Calculated properties

amorphous Al2O3 with 7.2 OH per nm², reaction InMe3 → InMe2* + Me* (InMe3 = trimethylindium), 1.11 nm² cell by optB88-vdW//r2SCAN+rVV10 (remark: r2SCAN+rVV10 missed its lab check on barriers; one patch of a glass that a learned potential made; the slab has a lower form) => transition-state energy relative to the separated reactants -0.88 eV
single Mo adatom on Zr-substituted W(110) (Zr in 1/4 of the top layer) by transition-state theory on PBEsol with r2SCAN+rVV10's prefactor (remark: not checked against measurements; the added element's arrangement is assumed) => hopping rate per path in the easiest direction at 25 °C 3.3e-24 s⁻¹, hopping rate per path in the easiest direction at 100 °C 7.1e-17 s⁻¹, hopping rate per path in the easiest direction at 250 °C 1.6e-08 s⁻¹, hopping rate per path in the easiest direction at 400 °C 0.00070 s⁻¹
Ru(0001) with one hcp-bound O atom per four top-layer Ru atoms (2×2 periodicity), surface Ru atom (bonded to 9 Ru, and to O of the adsorbate; 1.2 Å below the adsorbate-free surface's top heavy atom; one of 2 alike) beside reacted MoO2Cl2 (split into ClMoO2 (on O and Ru) and Cl (on Ru)), surface concentration Γ = 0.99 nm⁻² by r2SCAN+rVV10 (remark: other products may be lower) => shortest Ru–Ru bond length 2.56 Å, longest Ru–Ru bond length 2.78 Å, ruthenium–oxygen bond distance to the adsorbate 2.13 Å
AlN in P63mc, wurtzite structure, in tension along [2-1-10], other stresses relaxed by PBEsol => tensile Cauchy stress σ at a strain of 15% 30.8 GPa, tensile Cauchy stress σ at a strain of 15.7% 31.0 GPa, tensile Cauchy stress σ at a strain of 16.2% 31.2 GPa, tensile Cauchy stress σ at a strain of 16.6% 30.4 GPa
gas-phase reaction WCl5(NCMe) → WCl5 + MeCN, NCMe: acetonitrile by a collision-limit estimate on r2SCAN-D4//PBE0-D3(BJ) (remark: not checked against measurements; spin-orbit coupling is treated only roughly) => maximum possible log10 k∞ at 200 °C, k∞ in s⁻¹ 8.2, maximum possible log10 k∞ at 300 °C, k∞ in s⁻¹ 9.7, maximum possible log10 k∞ at 400 °C, k∞ in s⁻¹ 10.7
gaseous Fe(CO)2, name: dicarbonyliron by binary-encounter-Bethe (BEB) theory on Hartree-Fock orbitals with an ωB97M-V threshold (remark: not checked against measurements; Hartree-Fock's electronic state may differ from DFT's) => ⟨σ_ion v⟩ for Maxwellian electrons at kT_e = 2 eV 6.8e-16 m³/s, ⟨σ_ion v⟩ for Maxwellian electrons at kT_e = 3 eV 3.1e-15 m³/s, ⟨σ_ion v⟩ for Maxwellian electrons at kT_e = 5 eV 1.3e-14 m³/s, ⟨σ_ion v⟩ for Maxwellian electrons at kT_e = 10 eV 5.8e-14 m³/s
amorphous SiO2 slab bearing 4.1 OH per square nanometer of surface, band of the O-H stretch of hydrogen-bonded OH bonded to Si (the highest in wavenumber of 3 such; one mode per cell) at the reacting site after the step O-H* + SiMe3(NMe2) → O-SiMe2(NMe2)* + CH4, A_cell = 1.5 nm² by PBEsol (remark: one small patch, and a learned potential made the glass; the product may have lower forms) => average length of the stretching bonds 1.012 Å
ZnGaInO4 in P2/m, no. 10, Al–vacancy defect pair (Al(Ga)–V(In)), Ga and Zn ordered in rows, charge -3, on the In site with 6 O at 2.15 to 2.21 Å, atom: In with 6 O at 2.06 to 2.34 Å, 3.2 Å from the defect by PBEsol ΔSCF on r2SCAN geometries (remark: such values missed their lab check, which had only other elements) => In 3d XPS chemical shift vs. the equivalent site in the defect-free crystal -1.16 eV, In 3d binding energy minus its site-averaged value in the defect-free lattice -1.18 eV